Simulation summary

With DFT-PBEsol, we obtain for Ti2HgSn (Pmmm) a lowest zone-center optical phonon frequency (negative if imaginary) of 76.34 cm-1.
Calculations on Ni substituting for Ir in IrCuAl4 (I422) (1 in 4) with DFT-PBEsol yield a substitutional energy of 0.58 eV.
With MS2, we obtain for the (100) surface plane of Si3CGe2 (Imm2, orthorhombic) (thickness t = 7.2 Å) an electron affinity (EA) of 4.74 eV.
Calculations on copper on the silver site (Cu_Ag) in NaAg2 (P6/mmm, hexagonal) (1 out of 18) with DFT-PBEsol yield a lattice parameter a of 4.828 angstrom, a unit-cell edge length c of 2.797 angstrom, an avg. dopant–NN distance (11 neighbors) of 2.926 angstrom and a volumetric strain based on volume per atom of -1.280 %.
Calculations on the (100) surface of ZrGa3 (I4/mmm) (5.9 Å film) with DFT (LDA) yield a surface energy of 1.82 J m⁻².
Calculations on aluminum on the silicon site (Al_Si) (5-fold site) in LaIrSi3 (I4mm, tetragonal) (6.67% Al doping) with vdW-DF-cx yield a DOS within ~0.4 eV of EF of 0.315 states/eV per atom.
Calculations on a (001) film of YNi (roughly 11 Å in thickness, outermost Ni sites occupied by Al) with DFT-PBE yield a workfunction of 3.48 eV.
With DFT-PBE, we obtain for Al substituting for Pt (site 2 of 3) in PdPtTe2 (Pm) (12.5% Al) a DOS within ~0.4 eV of EF of 0.245 states/eV per atom.
Calculations on a sheet of 3R-WS2 (2L) with DFT-HSE06 yield a calculated min. direct gap of 2.350 eV. As measured, bulk WS2 (3R, R3m) has a smallest direct gap of 2.06 eV (77 K, A exciton transition energy, exciton binding not added).
With PBE+D3(BJ), we obtain for TaMo2SnSe4S4 (P3m1) an E_form of -0.65 eV atom⁻¹.
With DFT-PBEsol, we obtain for HfTiSi4 (Amm2) (remark: doubtful: it includes the strain energy of another functional's geometry) an E_form of -0.67 eV atom⁻¹.
With AM05, we obtain for the (11-20) surface plane of Sr2NF (R-3m, rhombohedral) (thickness t = 5.7 Å) (remark: doubtful: the pseudopotential, basis or grid may have caused an error) an electron affinity (EA) of 1.14 eV.